First-principles data

## SiO2 layer on the 4H-SiC(11-20) surface, Si atom (bonded to 2 O at 1.62 Å and 2 C at 1.78 to 1.91 Å; 2.6 Å from the defect's centre; 0.2 Å into the amorphous SiO2 from the interface) at Si on C's site (charge 0; 2.0 Å into the 4H-SiC from the interface) in a stack
HSE06 ΔSCF results
remark: atoms' shifts narrowly missed their lab check; one small model of the interface; the frozen core made Si's shifts 12% too large in test molecules
E_B(Si 2p, with defect) − E_B(Si 2p, same atom without defect): 0.16 eV

## polar orthorhombic (Pca21) ZrO2 with Ge on 3.12% of the cation sites and Ce on 3.12% of the cation sites, stress-free, one quasi-random Zr30GeCeO64 cell
r²SCAN results
remark: not checked against measurements
mean high-frequency relative permittivity: 5.07

## a-Sn-Zn-O (Sn:Zn = 1:1) containing an H_i defect, 155-atom sample no. 1, Fermi level at the conduction band minimum, against ½H2
HSE results
remark: a learned potential made the glass; the activation energy is too high, to judge by measurements on In-Ga-Zn oxides
ΔE_f(min) + ΔE_m(long-range) for charge state +1: 0.12 eV

## the reaction HCOOH* → HCOO* + H* on Mo(321) precovered with 3.6 N(CH3)2 per nm², 1.11 nm² cell
harmonic transition-state theory on r²SCAN+rVV10//rev-vdW-DF2 results
remark: the same calculation in rev-vdW-DF2 missed its lab check on clean surfaces' barriers; any barrier to entering the layer is left out
log10 of the probability of reaction per impinging gas molecule at 300 °C, provided the layer does not block it: 0.0

## interstitial phosphorus just below the niobium (110) surface, 1.6 P atoms/nm², most stable site 2.15 to 4.3 Å deep
rev-vdW-DF2 results
P z-coordinate relative to the top atoms of the clean slab (positive towards vacuum): -3.32 Å
nearest P–Nb separation: 2.28 Å
net charge on phosphorus (Bader partitioning): -1.41 e

## AlN (space group P63mc) doped with 1.3×10²¹ cm⁻³ Y (2.78% of the Al sublattice), periodic array of neutral dopants, at the undoped r2SCAN lattice, no spin-orbit coupling
TASK on r²SCAN geometries results
remark: not checked against measurements
ΔE_V on doping (host-core aligned): -0.047 eV
Bloch character retained by the valence band edge: 95 %
VBM weight on Y: 2.8 %
doping-induced conduction band edge shift (aligned at the host cores): -0.042 eV
remaining spectral weight at the bottom of the conduction band: 96 %
atom-projected weight of Y at the conduction band edge E_C: 2.9 %

## cadmium(II) telluride [No. 216], in tension along [211], other stresses relaxed
r²SCAN results
transverse strain perpendicular to the loading direction and to [01-1] at 15% tensile strain: -4.3 %
transverse strain perpendicular to the loading direction and to [01-1] at 17.5% tensile strain: -5.1 %
transverse strain perpendicular to the loading direction and to [01-1] at 19% tensile strain: -5.4 %
transverse strain perpendicular to the loading direction and to [01-1] at 20% tensile strain: -5.7 %
transverse strain perpendicular to the loading direction and to [01-1] at 21.2% tensile strain: -5.9 %
transverse strain perpendicular to the loading direction and to [01-1] at 22.5% tensile strain: -6.0 %

## excess fluorine atom in a-W2C, mean over cells
r²SCAN results
remark: not checked against measurements; the glass itself settled at a site, which makes this unsure; a most stable site has a host atom moved to another place, and a lower one may have been missed; the search's rougher settings may have chosen the wrong site or path; a learned potential made the glass
ΔZPE of the solution energy at the ground-state site, from gas-phase F2: 0.03 eV

## gallium(III) phosphide [No. 216], Si substituting for Ga at the Ga-core 60° perfect dislocation, Burgers vector 1/2⟨110⟩, line along ⟨110⟩, glide plane (111), core structure: glide set, with a 5/7 ring and a single period, one defect per 15.4 Å of line
dielectric-dependent r²SCAN hybrid on r²SCAN geometries results
remark: the same calculation in r2SCAN missed its lab check in Si; includes the potential of a charged line, which depends on the cell
defect–dislocation binding energy at midgap E_F, q = -1 at the core and q = +1 in the bulk, positive for attraction: 0.80 eV

## gas-phase ligand exchange MoOCl4 + CH3C(O)OH → MoO(CH3C(O)O)Cl3 + HCl
PBE0-D3(BJ)//ωB97X-D3(BJ) results
remark: the same calculation in ωB97M-V missed its lab check on activation energies; the saddle lies below the separated products
298 K activation enthalpy for the singlet channel measured from the separated-reactant asymptote: -10.0 kJ/mol

## elementary step cyclo[C(CH2O)CHCHCHCH]* → cyclo[C(CHO)CHCHCHCH]* + H* on the Pt(111) surface
harmonic transition-state theory on RPBE//rev-vdW-DF2 results
log₁₀ of the forward rate constant k_f (s⁻¹) at 200 °C: 10.0
log₁₀ of the forward rate constant k_f (s⁻¹) at 300 °C: 10.5
log₁₀ of the forward rate constant k_f (s⁻¹) at 400 °C: 10.9
log10 k_b (s⁻¹ per site, unit coverages) at 300 °C: 5.9

## S-doped monoclinic Hf0.5Zr0.5O2 (P21/c) with S on 1.56% of anion sites, stress-free, one quasi-random Hf16Zr16O63S cell
r²SCAN+rVV10 results
crystallographic density: 8.006 g/cc
effective polar-mode frequency: 340 cm^-1